Calculated properties

r2SCAN+U predicts that Y2TiVO6 (P21/c) has a one-dimensional rms displacement of Y atoms at 0 K of 0.037 angstrom, a one-dimensional rms displacement of Ti atoms at 0 K of 0.038 angstrom, a one-dimensional rms displacement of V atoms at 0 K of 0.037 angstrom and a one-dimensional rms displacement of O atoms at 0 K of 0.055 angstrom. DFT (r2SCAN) predicts that HfTi3N4 (Cmmm) has a one-dimensional rms displacement of Hf atoms at 0 K of 0.026 angstrom, a one-dimensional rms displacement of Ti atoms at 0 K of 0.040 angstrom and a one-dimensional rms displacement of N atoms at 0 K of 0.049 angstrom. DFT (r2SCAN) gives Ca2(CN2)F2 (P-3m1) a one-dimensional rms displacement of Ca atoms at 0 K of 0.048 angstrom, a one-dimensional rms displacement of C atoms at 0 K of 0.058 angstrom, a one-dimensional rms displacement of N atoms at 0 K of 0.064 angstrom and a one-dimensional rms displacement of F atoms at 0 K of 0.061 angstrom. DFT (r2SCAN) gives ZrCuSiP (P4/nmm) a one-dimensional rms displacement of Zr atoms at 0 K of 0.033 angstrom, a one-dimensional rms displacement of Cu atoms at 0 K of 0.044 angstrom, a one-dimensional rms displacement of Si atoms at 0 K of 0.047 angstrom and a one-dimensional rms displacement of P atoms at 0 K of 0.045 angstrom. DFT (r2SCAN) gives TlAlF4 (C2/c) a one-dimensional rms displacement of Tl atoms at 0 K of 0.046 angstrom, a one-dimensional rms displacement of Al atoms at 0 K of 0.044 angstrom and a one-dimensional rms displacement of F atoms at 0 K of 0.064 angstrom. DFT (r2SCAN) gives anhydrite II (anhydrous calcium sulfate) a one-dimensional rms displacement of Ca atoms at 0 K of 0.049 angstrom, a one-dimensional rms displacement of S atoms at 0 K of 0.042 angstrom and a one-dimensional rms displacement of O atoms at 0 K of 0.063 angstrom. DFT (r2SCAN) predicts that B2 ZrCo (Pm-3m) has a one-dimensional rms displacement of Zr atoms at 0 K of 0.036 angstrom and a one-dimensional rms displacement of Co atoms at 0 K of 0.043 angstrom. DFT (r2SCAN) gives La2MgPdO6 (P21/c) a one-dimensional rms displacement of La atoms at 0 K of 0.033 angstrom, a one-dimensional rms displacement of Mg atoms at 0 K of 0.047 angstrom, a one-dimensional rms displacement of Pd atoms at 0 K of 0.028 angstrom and a one-dimensional rms displacement of O atoms at 0 K of 0.057 angstrom. r2SCAN+U predicts that Fr2Ti2O5 (C2/m) has a one-dimensional rms displacement of Fr atoms at 0 K of 0.039 angstrom, a one-dimensional rms displacement of Ti atoms at 0 K of 0.039 angstrom and a one-dimensional rms displacement of O atoms at 0 K of 0.064 angstrom. DFT (r2SCAN) gives Ca2GaGeN (P21/m) a one-dimensional rms displacement of Ca atoms at 0 K of 0.051 angstrom, a one-dimensional rms displacement of Ga atoms at 0 K of 0.043 angstrom, a one-dimensional rms displacement of Ge atoms at 0 K of 0.044 angstrom and a one-dimensional rms displacement of N atoms at 0 K of 0.062 angstrom. DFT (r2SCAN) predicts that Zn2GeSiN4 (I-4) has a one-dimensional rms displacement of Zn atoms at 0 K of 0.039 angstrom, a one-dimensional rms displacement of Ge atoms at 0 K of 0.032 angstrom, a one-dimensional rms displacement of Si atoms at 0 K of 0.038 angstrom and a one-dimensional rms displacement of N atoms at 0 K of 0.048 angstrom. DFT (r2SCAN) predicts that PrZr2F11 (Ibam) has a one-dimensional rms displacement of Pr atoms at 0 K of 0.031 angstrom, a one-dimensional rms displacement of Zr atoms at 0 K of 0.033 angstrom and a one-dimensional rms displacement of F atoms at 0 K of 0.069 angstrom. DFT (r2SCAN) gives CuGePS (R3m) a one-dimensional rms displacement of Cu atoms at 0 K of 0.049 angstrom, a one-dimensional rms displacement of Ge atoms at 0 K of 0.040 angstrom, a one-dimensional rms displacement of P atoms at 0 K of 0.047 angstrom and a one-dimensional rms displacement of S atoms at 0 K of 0.049 angstrom. DFT (r2SCAN) predicts that Mn3Ge (Pmmn) has a one-dimensional rms displacement of Mn atoms at 0 K of 0.044 angstrom and a one-dimensional rms displacement of Ge atoms at 0 K of 0.040 angstrom. DFT (r2SCAN) gives KCu3S2 (C2/m) a one-dimensional rms displacement of K atoms at 0 K of 0.063 angstrom, a one-dimensional rms displacement of Cu atoms at 0 K of 0.056 angstrom and a one-dimensional rms displacement of S atoms at 0 K of 0.055 angstrom. r2SCAN+U gives bismuth nickel oxide (BiNiO3) (R3) a one-dimensional rms displacement of Bi atoms at 0 K of 0.029 angstrom, a one-dimensional rms displacement of Ni atoms at 0 K of 0.039 angstrom and a one-dimensional rms displacement of O atoms at 0 K of 0.057 angstrom. r2SCAN+rVV10 gives AgVP2Se6 (P1) a one-dimensional rms displacement of Ag atoms at 0 K of 0.060 angstrom, a one-dimensional rms displacement of V atoms at 0 K of 0.045 angstrom, a one-dimensional rms displacement of P atoms at 0 K of 0.047 angstrom and a one-dimensional rms displacement of Se atoms at 0 K of 0.045 angstrom. r2SCAN+rVV10 predicts that Sr3Te2Se (Immm) has a one-dimensional rms displacement of Sr atoms at 0 K of 0.045 angstrom, a one-dimensional rms displacement of Te atoms at 0 K of 0.040 angstrom and a one-dimensional rms displacement of Se atoms at 0 K of 0.046 angstrom. r2SCAN+rVV10 gives AlGeS (R-3m) a one-dimensional rms displacement of Al atoms at 0 K of 0.054 angstrom, a one-dimensional rms displacement of Ge atoms at 0 K of 0.044 angstrom and a one-dimensional rms displacement of S atoms at 0 K of 0.054 angstrom. r2SCAN+rVV10 predicts that Sc2GeTe4 (C2/m) has a one-dimensional rms displacement of Sc atoms at 0 K of 0.051 angstrom, a one-dimensional rms displacement of Ge atoms at 0 K of 0.055 angstrom and a one-dimensional rms displacement of Te atoms at 0 K of 0.040 angstrom. DFT (r2SCAN) predicts that pyrochlore neodymium ruthenate has a one-dimensional rms displacement of Nd atoms at 0 K of 0.034 angstrom, a one-dimensional rms displacement of Ru atoms at 0 K of 0.030 angstrom and a one-dimensional rms displacement of O atoms at 0 K of 0.054 angstrom. DFT (r2SCAN) predicts that Cu2Al6O5(BO3)4 (Cm) has a one-dimensional rms displacement of Cu atoms at 0 K of 0.046 angstrom, a one-dimensional rms displacement of Al atoms at 0 K of 0.043 angstrom, a one-dimensional rms displacement of B atoms at 0 K of 0.050 angstrom and a one-dimensional rms displacement of O atoms at 0 K of 0.053 angstrom. r2SCAN+rVV10 predicts that ethanenitrile (C2H3N) (Cmc21) has a one-dimensional rms displacement of C atoms at 0 K of 0.081 angstrom, a one-dimensional rms displacement of H atoms at 0 K of 0.158 angstrom and a one-dimensional rms displacement of N atoms at 0 K of 0.091 angstrom. r2SCAN+rVV10 predicts that RbLaSeS (R3m) has a one-dimensional rms displacement of Rb atoms at 0 K of 0.052 angstrom, a one-dimensional rms displacement of La atoms at 0 K of 0.037 angstrom, a one-dimensional rms displacement of Se atoms at 0 K of 0.045 angstrom and a one-dimensional rms displacement of S atoms at 0 K of 0.055 angstrom. DFT (r2SCAN) predicts that Zn2Ge2As3P (C2) has a one-dimensional rms displacement of Zn atoms at 0 K of 0.047 angstrom, a one-dimensional rms displacement of Ge atoms at 0 K of 0.040 angstrom, a one-dimensional rms displacement of As atoms at 0 K of 0.040 angstrom and a one-dimensional rms displacement of P atoms at 0 K of 0.048 angstrom. DFT (r2SCAN) predicts that MgZn3Se4 (P-43m) has a one-dimensional rms displacement of Mg atoms at 0 K of 0.059 angstrom, a one-dimensional rms displacement of Zn atoms at 0 K of 0.049 angstrom and a one-dimensional rms displacement of Se atoms at 0 K of 0.043 angstrom. r2SCAN+U predicts that GdTiO3 (Pnma) has a one-dimensional rms displacement of Gd atoms at 0 K of 0.032 angstrom, a one-dimensional rms displacement of Ti atoms at 0 K of 0.037 angstrom and a one-dimensional rms displacement of O atoms at 0 K of 0.056 angstrom. r2SCAN+U predicts that Sr3ZnCoO6 (C2/c) has a one-dimensional rms displacement of Sr atoms at 0 K of 0.038 angstrom, a one-dimensional rms displacement of Zn atoms at 0 K of 0.044 angstrom, a one-dimensional rms displacement of Co atoms at 0 K of 0.034 angstrom and a one-dimensional rms displacement of O atoms at 0 K of 0.057 angstrom. r2SCAN+rVV10 predicts that C16H10CdN6S2 (P-1) has a one-dimensional rms displacement of Cd atoms at 0 K of 0.047 angstrom, a one-dimensional rms displacement of C atoms at 0 K of 0.065 angstrom, a one-dimensional rms displacement of N atoms at 0 K of 0.072 angstrom, a one-dimensional rms displacement of H atoms at 0 K of 0.136 angstrom and a one-dimensional rms displacement of S atoms at 0 K of 0.067 angstrom. DFT (r2SCAN) predicts that Ca6ZrO8 (Fm-3m) has a one-dimensional rms displacement of Ca atoms at 0 K of 0.046 angstrom, a one-dimensional rms displacement of Zr atoms at 0 K of 0.032 angstrom and a one-dimensional rms displacement of O atoms at 0 K of 0.056 angstrom. DFT (r2SCAN) predicts that LaBiO3 (Pnma) has a one-dimensional rms displacement of La atoms at 0 K of 0.035 angstrom, a one-dimensional rms displacement of Bi atoms at 0 K of 0.033 angstrom and a one-dimensional rms displacement of O atoms at 0 K of 0.066 angstrom. DFT (r2SCAN) predicts that PdF2-type magnesium difluoride has a one-dimensional rms displacement of Mg atoms at 0 K of 0.051 angstrom and a one-dimensional rms displacement of F atoms at 0 K of 0.058 angstrom.